When an intermediate of the gas-phase ligand exchange Ir(hfac)(CO)2 + Si2H6 → IrH(CO)2 + CF3C(O)CHC(CF3)OSiH2SiH3 (singlet, whose only reacting bonds are the old Ir-O and the new Ir-H; hfac: hexafluoroacetylacetonate) is calculated with ωB97X-D3(BJ), the Si–O distance (bond formed in the reaction) is 3.13 Å and the silicon-oxygen bond order from Mayer analysis for the bond that the reaction forms is 0.04.
When an F atom (in CF; bonded to C) of reacted CF2 (split into CF (on Al and O) and F (on Al)) on bare amorphous Al2O3 (coverage 0.90 per nm²) is calculated with r2SCAN ΔSCF on r2SCAN+rVV10 geometries (remark: not checked against measurements; one small patch, and a learned potential made the glass; other products may be lower), the chemical shift ΔEb of the fluorine 1s binding energy relative to fluorine bonded to carbon in CF2 vapour is -2.20 eV, the initial-state component of the F 1s binding energy shift with respect to F bound to C in gaseous CF2 is -0.70 eV and the screening contribution to the F 1s binding energy shift with respect to F bound to C in gaseous CF2 is -1.50 eV.
We ran DD-r2SCAN on Pd_Zr in baddeleyite (zirconium(IV) oxide) (overall spin moment 0 μB when the defect charge is -2, 1 μB when it is -3) (remark: such values missed their lab check) and found that its vertical emission energy for radiative electron capture at charge state -2 is 0.23 eV and its vertical excitation energy from the defect level to the CBM, initial charge state -3 is 2.89 eV.
We ran HSE06 + transition-state theory with r2SCAN prefactors on a-In2O3:H_i (structure 6, 180 atoms per cell) (remark: a learned potential made the glass; the activation energy is too high, to judge by measurements) and found that its base-10 logarithm of the diffusivity prefactor D0 in cm²/s in the +1 charge state, 100–400 °C is -1.7.
When a regular Ge-Ge bond plus O near the nitrided-GeO2-on-Ge(001) interface (1.1 Å from interface 2 on the Ge side) is calculated with TASK (remark: one site in one model; a metastable level in HSE06; its rebonding leaves an atom further out short of a bond; the same calculation in HSE06 missed its lab check), the (+2/+1) charge transition level above the Ge VBM is 0.15 eV.
When Al_Mg-V_Mg in periclase (magnesium monoxide) (minimum-energy configuration at every charge state) is calculated with HSE (remark: the supercell may bias an open shell's anisotropy; not checked against measurements), the lowest (most negative or least positive) strain derivative of the formation energy among defect orientations, (001) biaxial tension, charge state +1, Fermi level at the valence band maximum is 2 meV/%, the largest (most positive) strain derivative of the formation energy among defect orientations, (001) biaxial tension, charge state +1, Fermi level at the valence band maximum is 41 meV/%, the dE_f/dε for uniaxial stress ∥ [110] (ε > 0 in tension, q = +1, EF = E_VBM, min. over orientations) is -11 meV/% and the formation energy change per unit tensile strain under [110] uniaxial stress, highest value over orientations, q = +1, EF at the valence band maximum is 20 meV/%.
When the gas-phase reaction LaCp2(SMe) → LaCp2 + SMe is calculated with PBE0-D3(BJ) (remark: not checked against measurements), the entropy change of the reaction at 298 K and 1 bar is 168 J/(mol K).
We ran r2SCAN + transition-state theory with a kT/h prefactor on a Si dangling bond (backed by three Si, a centre of the Pb family) near the interface of HfO2 over a SiO2 interfacial layer on Si(110) (0.8 Å into the Si from interface 4, the lower (110) face of Si against SiO2, total charge 0, reaction: Si• + H2 → Si-H + H) (remark: one path at one site in one model; the released atom ends up bonded, not free; the same calculation in HSE06 missed its lab check) and found that its log10 of the zero-point-energy-corrected forward reaction frequency in Hz (s⁻¹) at 125 °C is 7.2, its log10 of the zero-point-energy-corrected forward reaction frequency in Hz (s⁻¹) at 400 °C is 9.8, its log10 of the backward rate constant in s⁻¹, including ZPE correction, at 125 °C is 7.9 and its log10 of the backward rate constant in s⁻¹, including ZPE correction, at 400 °C is 10.2.
We ran rev-vdW-DF2//r2SCAN+rVV10 on the reaction Al(CH3)2* + F* → Al vacancy + AlF(CH3)2(g) at a top Al atom (originally bonded to 6 F) on α-AlF3(01-12) at its sixfold site (1.92 nm² cell) (remark: not checked against measurements) and found that its E_des of the etch product is 3.49 eV.
We ran harmonic transition-state theory on RPBE//rev-vdW-DF2 on the reaction Ir(EtCp)(chd)* + O* → Ir(chd)* + cyclo[C(CH2CH3)(O)CHCHCHCH]* on Ir(211) (chd: 1,3-cyclohexadiene) (remark: an adsorbate's ring lies on the surface, and has nearly left its metal; a much lower path may exist; only an estimate, as no saddle converged) and found that its log10(kf/s⁻¹) at 200 °C, per site at unit coverages is -25.5, its log10(kf/s⁻¹) at 300 °C, per site at unit coverages is -18.8 and its log10(kf/s⁻¹) at 400 °C, per site at unit coverages is -14.1.
When HCHO* dissociation to CH2* and O* on the PhEt-covered Mo(110) surface (1.7 PhEt/nm²) (1.75 nm² cell, PhEt: ethylbenzene) is calculated with r2SCAN+rVV10//rev-vdW-DF2 (remark: the same calculation in rev-vdW-DF2 missed its lab check on clean surfaces' barriers; the search may have missed a lower arrangement of the layer; the clean surface's cell may differ in width), the ΔEa,app (covered − clean), with gas-phase reference states is 0.03 eV.
We ran BEEF-vdW on rev-vdW-DF2 geometries on an ordered monolayer of the alcohol C12H26O (R-OH → RO* + H*, R = dodecyl, H* on a surface anion) on clean wurtzite ZnO(10-10) (coverage 2.98 molecules nm⁻², 1 per surface cell) (remark: not checked against measurements) and found that its reaction energy per molecule relative to the uncoated surface and gas-phase molecules (negative = favorable) is -1.80 eV.
When F_O-Si_Hf in zircon-type hafnium(IV) silicate (charge 0, C1 symmetry, local vibrational mode: the only one, mainly a stretch of Si-F, in a phonon gap) is calculated with PBEsol at r2SCAN's lattice (remark: its lab check passed, but had no case like this), the harmonic vibrational frequency is 787 1/cm.
When the Ti-on-Si substitutional center near the interface of SiO2 with the polar basal planes of 4H-SiC (site bound to 4 C in 4H-SiC, 1.3 Å from interface 2, where its (000-1) carbon face meets SiO2) is calculated with HSE (remark: one site in one model), the total spin magnetic moment (q = -1) is 1 Bohr magnetons, the nearest-neighbor distance of the Ti atom, to C, charge state -1 is 2.022 Å, the intrinsic atomic orbital charge, Ti atom, q = -1 is 1.08 e and the maximum on-site spin moment from Hirshfeld partitioning, on Ti, charge state -1 is 0.75 Bohr magnetons.
When a Zn atom (bonded to 4 O; 3.21 Å from the defect) at interstitial H (charge -1; as H on metal; nearest metals Ga at 1.8 Å, In at 1.9 Å, Ga at 2.8 Å, Ga at 3.0 Å and Zn at 3.2 Å) in amorphous In-Ga-Zn-O (In:Ga:Zn = 1:4:1) is calculated with r²SCAN (remark: such values missed their lab check; a learned potential made the glass; usually not the lowest form at this charge), the ⁶⁷Zn quadrupolar coupling constant C_Q is 20.1 MHz and the asymmetry parameter η of the electric field gradient tensor is 0.52.
When the etch step (*O)3Zr(OH) + HCl(g) → (*O)3ZrCl + H2O(g) (HCl replacing OH; Zr in place of the reacting Si atom) on α-cristobalite SiO2(101) with 4.9 single silanols per nm² (1.63 nm² cell) is calculated with rev-vdW-DF2//r2SCAN+rVV10 (remark: not checked against measurements), the ΔE_ads prior to reaction (< 0 when bound) is -0.49 eV.
When a Ga vacancy with added 3 H near the interface of SiO2 on the polar faces of GaN (Ga-face GaN(0001)/SiO2, interface no. 1, 3.3 Å on the GaN side) is calculated with HISS (remark: one site in one model; not checked against measurements), the passivation energy referenced to molecular H2 (negative = exothermic, EF at mid-gap of GaN) is -6.85 eV.
When the SnCl3⁺ channel of electron-impact ionization of gaseous Sn(allyl)Cl3, with loss of a neutral allyl radical and 2 e⁻ outgoing is calculated with CCSD(T)//ωB97X-D3(BJ) (remark: not checked against measurements), the thermodynamic threshold (T = 0 K) is 10.98 eV.
When a surface Al atom (bonded to F and 3 N; 1.7 Å below the adsorbate-free surface's top heavy atom) beside reacted SiH2Cl2 (split into ClH2Si (on Al and F) and Cl (on Al)) on AlN(0001) with 3/4 ML of F (1 ML = one per top-layer Al atom) (adsorbed at an areal density of 1.00/nm²) is calculated with PBEsol ΔSCF on r2SCAN+rVV10 geometries (remark: its lab check passed, but had no case like this; the slab has an unscreened polarization field; the slab's own field lowers the top's lines by roughly 0.55 eV against the substrate's; its calibration, in a metal, may not carry over; other products may be lower), the Al 2p3/2 core-level binding energy (CLBE, from the surface's pre-adsorption vacuum level, aligned to one measured peak) is 79.56 eV.
We ran HISS on interstitial hydrogen in amorphous indium tin zinc oxide (In:Sn:Zn = 4:1:1) (site-averaged) (remark: a learned potential made the glass; not checked against measurements; leaves out levels buried in the valence band, so may be too shallow; some of its traps are shallow in r2SCAN, and may ionise in a larger cell) and found that its occupied KS defect state energy referenced to the conduction-band minimum in the -1 charge state, as OH beside two trapped electrons is -1.06 eV.
When an isolated slab with 6 metal-atom layers built from bulk ferroelectric Pca21 ZrO2 in the (001) orientation (polar axis [001], 1×2 slab with 2 OH⁻ added to the positively poled face and 2 H⁺ to the negatively poled face, 1 Zr replaced by Ba and 1 O removed per 53 Å² cell, Ba in the outermost cation layer of the positively poled face) is calculated with r2SCAN+rVV10 (remark: not checked against measurements; includes a lasting rearrangement of the host), the mean effective co-ordination number of barium is 7.3, the avg. bond length (Ba) is 2.784 Å, the average Bader charge of Ba is 1.64 e, the separation of the closest Ba–V_O pair is 4.18 Å and the mean change of the bond vectors well away from the dopants is 0.02 Å.
We ran PBE0-D3(BJ) on r2SCAN+rVV10 geometries on one N2 molecule in Sc2O3 glass (at one cell's bottleneck, in a ring of 5 Sc and 5 O atoms, centred 1.63 Å from the nearest atom of the undisturbed glass, closest contact N to O 2.22 Å) (remark: not checked against measurements; a learned potential made the glass; bonds of the glass change; for the intact gas, which may also react with the glass; a lower path may be missing) and found that its activation energy of permeability (peak of the lowest-barrier path across the glass, gas-phase reference) is 4.67 eV and its diffusion barrier (highest point on the lowest-barrier path through the glass, relative to the lowest-energy site) is 2.82 eV.
We ran r2SCAN on r2SCAN+rVV10 geometries on the reaction Ge-Se + HF → Ge-F + H-Se of one molecule with one Ge-Se bond in amorphous GeSe (at one 2.4 Å bond picked as typical, with the attacked Ge bonded to 4 Se, and the leaving Se to 2 Ge at an angle of 98° to the bond) (remark: the same calculation in r2SCAN+rVV10 missed its lab check on reaction energies; a learned potential made the glass) and found that its ΔrE relative to the infinitely separated molecule and glass, negative if exoergic is 0.83 eV.
When bulk CdTe (F-43m) in which 6.25% of the cadmium sites are occupied by copper (impurity density 9.0×10²⁰ cm⁻³) (periodic impurities in the neutral charge state, lattice vectors from r2SCAN+rVV10 before doping) is calculated with r²SCAN (remark: the same calculation in HSE06 missed its lab check), the rigid-band optical mass change on switching on spin-orbit coupling (undoped host at the same hole concentration) is 15 %.